At the DD-PBE0 on HSE06 geometries level, Tc on Ge's site in rutile GeO2 (P42/mnm) (charge 0, spin 3/2, about D2h symmetry, nucleus: O with 3 Ge at 1.87 to 1.92 Å, 3.46 Å from the atom with the most spin, mean of 4 alike) shows an isotropic ¹⁷O hyperfine coupling a of -1.81 MHz, an axial ¹⁷O hyperfine coupling b (A∥ = a + 2b) of -0.30 MHz, a quadrupole coupling eQVzz/h of ¹⁷O of 8.05 MHz and a net spin on the atom (in its Voronoi cell) of 0.005 electrons.
At the r2SCAN on HSE06 geometries level, Al on Hf's site next to interstitial H in HfZrO4 (Pc) (polar orthorhombic phase, Hf and Zr in alternate (001) planes, charge -1, spin 1/2, about C1 symmetry, nucleus: O with 2 Hf at 2.03 to 2.16 Å and 1 Zr at 2.12 Å, 3.52 Å from the atom with the most spin) (remark: this charge is never the stable one; in a test radical the isotropic part was over 25% off the all-electron value) shows an isotropic ¹⁷O hyperfine coupling a of -20.9 MHz and an axial ¹⁷O hyperfine coupling b (A∥ = a + 2b) of -3.20 MHz.